First-principles data

r2SCAN run on ZrPd5Sb [P4/mmm, no. 123] finished: average QTAIM charge of Zr = 1.83 e, average QTAIM charge of Pd = -0.46 e, average QTAIM charge of Sb = 0.44 e
r2SCAN run on YPd2O4 [I41/a, no. 88] finished: average QTAIM charge of Y = 2.28 e, average QTAIM charge of Pd = 1.02 e, average QTAIM charge of O = -1.08 e